{"formula": "demicheleite-(Br) (BiSBr)", "sg": "Pnma", "case": "-1% biaxial strain in the (010) plane", "xc": "PBE+D3(BJ)", "first-shell Bi bond distance (max.) [angstrom]": 3.048}